| formula | symmetry | case | theory | remark | result |
|---|---|---|---|---|---|
| ZrAuPb | P-6m2 | on the lattice of ZrAuGa | DFT (r2SCAN) | - | density of states within about 0.4 eV of the Fermi level 0.509 states/eV per atom; highest zone-centre vibration of the computed cell 231.5 cm⁻¹ |
| triclinic NiO2F2 | P-1 | -2.4% uniaxial strain along [010] | hybrid DFT (HSE06) | - | computed band gap 2.20 eV |
| tetragonal ordered SnS0.4Se0.6 | I4/mmm | - | r²SCAN+rVV10+SOC | - | formation energy -0.44 eV/atom |
| trigonal Ti6Al2N | P-3m1 | - | DFT (PBEsol) | - | formation energy -0.71 eV/atom |
| Ta2AlC MAX phase | P63/mmc | -2.4% biaxial strain in the (10-10) plane | hybrid DFT (HSE06) | - | lowest optical phonon at the zone centre (negative if imaginary) 71.34 cm⁻¹ |
| tetragonal Mn2Fe4Al3In3 | I4/mmm | - | HSE12 | doubtful: it relaxed to a cell whose proportions differ from the given one's by over 8% | density of states within about 0.4 eV of the Fermi level 0.253 states/eV per atom; spin polarisation near the Fermi level 3.71 %; largest spin moment on one atom 4.403 μB |
| Sr2AsCl | R-3m | - | DFT (PBEsol) | - | bulk modulus 31 GPa |
| hexagonal Ti2SnN | P63/mmc | - | MACE-MPA-0 (machine-learned potential) | - | elastic constant C44 88.29 GPa; Poisson's ratio (Hill average) 0.232; longitudinal speed of sound in a polycrystal 6.170 km/s; transverse speed of sound in a polycrystal 3.647 km/s; elastic Debye temperature 493.7 K |
| tetragonal ErZrTi2P2 | I4mm | - | DFT (PBEsol) | - | computed band gap 0.00 eV |
| tetragonal AgSb2Sn | P4mm | - | hybrid DFT (HSE06) | - | formation energy 0.24 eV/atom |
| rhombohedral Zr2RuAl3 | R-3m | - | DFT (r2SCAN) | - | density of states within about 0.2 eV of the Fermi level 0.789 states/eV per atom; Drude plasma energy (mean over directions) 3.614 eV; Drude plasma energy (in the basal plane) 3.252 eV; Drude plasma energy (along c) 4.246 eV; resistivity times mean free path, ρλ (mean over directions) 13.29 10⁻¹⁶ Ω m²; resistivity times mean free path, ρλ (in the basal plane) 15.27 10⁻¹⁶ Ω m² |
| Ca2HfS4 | I4/mmm | - | PBE0 | - | computed band gap 1.76 eV |
| MoSi4C5 | P3m1 | - | GFN1-xTB (tight binding) | - | lowest optical phonon at the zone centre (negative if imaginary) 82.57 cm⁻¹ |
| tetragonal CoPdZn2N | P4/mmm | - | hybrid DFT (HSE06) | - | formation energy 0.10 eV/atom |
| monoclinic RuPSe | P21/c | +2.25% biaxial strain in the (001) plane, other dimensions held | DFT (PBEsol) | without LO-TO splitting | highest zone-center phonon 360 cm-1 |
| Na2TlPSe4 | I-42m | - | GW (G0W0@r²SCAN) | - | computed smallest direct gap 3.319 eV |